Simulation summary

monoclinic IrSbP (P2₁/c), (001) plane strained biaxially by +3%, remaining dimensions unchanged by GGA-PBEsol → elastic strain energy 40.21 meV atom⁻¹, mean in-plane stress σ_∥ (positive = tensile) 10.80 GPa
V2Ti2CN (Pm) by r²SCAN → electron-phonon resistivity at 300 K 59.0 μΩ·cm